Computed values

- rhombohedral Sn₂LiAgBr₆ (R3): PBEsol static εr 22.7
- Ca2BrCl7 (P1): r2SCAN static εr 11.3